Computed values

Within r²SCAN, ordered Hf0.5Ti0.5O2 [P-1, #2] is found to have a cv at 298 K of 0.381 J/g·K.
bismite (Bi2O3) was studied in r²SCAN, where its cv at 298 K equals 0.230 J/g·K.
Sr5SnSe6 [C2/m, #12] was studied in r²SCAN+rVV10, where its cv at 298 K equals 0.282 J/g·K.
Ca2NF [Fd-3m, #227] was studied in r²SCAN, where its cv at 298 K equals 0.763 J/g·K.
Ba2As6O11 [P1, #1] was studied in r²SCAN, where its cv at 298 K equals 0.416 J/g·K.
Within r²SCAN+rVV10, Er2MgSe4 [Fd-3m, #227] is found to have a cv at 298 K of 0.247 J/g·K.
anti-K2NiF4-type Ca4As2O was studied in r²SCAN, where its cv at 298 K equals 0.492 J/g·K.
SrAgScSe3 [P21/m, #11] was studied in r²SCAN, where its cv at 298 K equals 0.302 J/g·K.
Within r²SCAN+rVV10, CsSmCdTe3 [Cmcm] is found to have a cv at 298 K of 0.189 J/g·K.
Cs2RuO4 [Pnma, #62] was studied in r²SCAN, where its cv at 298 K equals 0.341 J/g·K.
Within r²SCAN, ordered Hg0.25Zn0.75S [Pmn21, #31] is found to have a cv at 298 K of 0.347 J/g·K.
Within r²SCAN+rVV10, Mg3ZnTe4 [P-43m] is found to have a cv at 298 K of 0.290 J/g·K.